Simulation summary

We ran LDA+SOC on CuAgSb in F-43m, no. 216 and found that its electronic density of states near the Fermi level (within about 0.2 eV) is 0.345 states/eV per atom and its average band velocity magnitude at EF is 9.428 10⁵ m/s.